Calculated properties

formula, case, theory, remark, result
WMoS4, "2D sheet, on the lattice of WMoSe4", PBEsol, -, mean nearest-neighbor separation 2.420 Å; thickness between the outermost atoms 3.041 Å; avg. NN distance at the S site (3 neighbors) 2.424 Å
W2MoS4Se2, "2D sheet, +1.5% biaxial strain in its plane", r2SCAN, doubtful, VBM depth below vacuum 6.0 eV